Calculated properties

formula & case & method & remark & result \\
\hline
the aqueous reaction S(O)2(OH)(OOH) + SiF2(OH)(CH2SiH3) → H2SO4 + SiF2(OH)(OCH2SiH3) & undissociated molecules at 1 mol/L in pure water, no explicit solvent & PBE0-D3(BJ)/SMD//B3LYP-D4 & checked against only a few measurements & ΔG of reaction (25 °C) -310.9 kJ mol⁻¹ \\
aqueous-phase reaction between HCl and Ti(OH)(OSiH3)3 forming SiH3(OH) and TiCl(OH)(OSiH3)2 & undissociated molecules at 1 mol/L in pure water, no explicit solvent & PBE0-D3(BJ)/SMD//B3LYP-D4 & checked against only a few measurements & ΔG of reaction (25 °C) -20.9 kJ mol⁻¹ \\
reaction in water from reactants Si(NH2)3(OSiF3) and H3PO4 to products Si(OH)(NH2)3 and SiF3(OP(O)(OH)2) & undissociated molecules at 1 mol/L in pure water, no explicit solvent & ωB97M-V/C-PCM//B3LYP-D4 & checked against only a few measurements & ΔG of reaction (25 °C) 35.4 kJ mol⁻¹ \\
the aqueous reaction HF + ZrF3(NH2) → NH3 + ZrF4 & undissociated molecules at 1 mol/L in pure water, no explicit solvent & ωB97M-V/C-PCM//B3LYP-D4 & checked against only a few measurements & ΔG of reaction (25 °C) -104.1 kJ mol⁻¹ \\
aqueous-phase reaction between HF and SiF3(CH2F) forming CH3F and SiF4 & undissociated molecules at 1 mol/L in pure water, no explicit solvent & PBE0-D3(BJ)/SMD//B3LYP-D4 & checked against only a few measurements; the continuum hydrates HF too weakly & ΔG of reaction (25 °C) -127.9 kJ mol⁻¹ \\
the aqueous reaction H3PO4 + Ga(OH)2(NHGaCl2(H2O))(H2O) → P(O)(OH)2(OGaCl2(H2O)) + Ga(OH)2(NH2)(H2O) & undissociated molecules at 1 mol/L in pure water, no explicit solvent & ωB97M-V/C-PCM//B3LYP-D4 & checked against only a few measurements & ΔG of reaction (25 °C) -30.4 kJ mol⁻¹ \\
H2O + Sn(OH)3(OSnF2(OH)) → SnF2(OH)2 + Sn(OH)4 (in water) & undissociated molecules at 1 mol/L in pure water, no explicit solvent & r2SCAN-D4/SMD//B3LYP-D4 & checked against only a few measurements & ΔG of reaction (25 °C) -12.8 kJ mol⁻¹ \\
aqueous-phase reaction between SiF3(CH2CH3) and HF forming CH3(CH3) and SiF4 & undissociated molecules at 1 mol/L in pure water, no explicit solvent & ωB97M-V/C-PCM//B3LYP-D4 & checked against only a few measurements & ΔG of reaction (25 °C) -106.2 kJ mol⁻¹ \\
aqueous process that converts HCl + Sc(OH)2(NHScCl2(H2O))(H2O) to Sc(OH)2(NH2)(H2O) + ScCl3(H2O) & undissociated molecules at 1 mol/L in pure water, no explicit solvent & LC-ωPBE-D3(BJ)/SMD//B3LYP-D4 & checked against only a few measurements & ΔG of reaction (25 °C) -81.8 kJ mol⁻¹ \\
aqueous-phase reaction between HOCl and GeH(OH)2(GeH3) forming HCl and GeH(OH)2(OGeH3) & undissociated molecules at 1 mol/L in pure water, no explicit solvent & DLPNO-CCSD(T)/CBS//B3LYP-D4 plus ωB97M-V/SMD solvation & checked against only a few measurements & ΔG of reaction (25 °C) -290.8 kJ mol⁻¹ \\
aqueous-phase reaction between CH3C(O)OOH and Si(OH)(CH3)(OSiH3)2 forming CH3COOH and Si(OH)(OCH3)(OSiH3)2 & undissociated molecules at 1 mol/L in pure water, no explicit solvent & PBE0-D3(BJ)/SMD//B3LYP-D4 & checked against only a few measurements & ΔG of reaction (25 °C) -316.8 kJ mol⁻¹ \\
aqueous-phase reaction between HCl and Hf(OH)3(OHfF3) forming HfF3Cl and Hf(OH)4 & undissociated molecules at 1 mol/L in pure water, no explicit solvent & ωB97M-V/SMD//B3LYP-D4 & checked against only a few measurements & ΔG of reaction (25 °C) -3.2 kJ mol⁻¹; electronic energy change of the reaction 3.5 kJ mol⁻¹ \\
aqueous-phase reaction between Si(OH)(CH3)(OSiH3)2 and NH2OH forming CH4 and Si(OH)(ONH2)(OSiH3)2 & undissociated molecules at 1 mol/L in pure water, no explicit solvent & LC-ωPBE-D3(BJ)/SMD//B3LYP-D4 & checked against only a few measurements & ΔG of reaction (25 °C) -77.2 kJ mol⁻¹ \\
HF + Si(OH)3(Ge(GeH3)3) → SiF(OH)3 + GeH(GeH3)3 (in water) & undissociated molecules at 1 mol/L in pure water, no explicit solvent & r2SCAN-D4/SMD//B3LYP-D4 & checked against only a few measurements; the continuum hydrates HF too weakly & ΔG of reaction (25 °C) -134.9 kJ mol⁻¹ \\
aqueous-phase reaction between H3PO4 and GeF3(NH2) forming NH3 and P(O)(OH)2(OGeF3) & undissociated molecules at 1 mol/L in pure water, no explicit solvent & r2SCAN-D4/SMD//B3LYP-D4 & checked against only a few measurements & ΔG of reaction (25 °C) 21.4 kJ mol⁻¹ \\
the aqueous reaction NH2OH + SiH4 → SiH3(ONH2) + H2 & undissociated molecules at 1 mol/L in pure water, no explicit solvent & ωB97M-V/SMD//B3LYP-D4 & checked against only a few measurements & ΔG of reaction (25 °C) -45.6 kJ mol⁻¹; electronic energy change of the reaction -44.9 kJ mol⁻¹ \\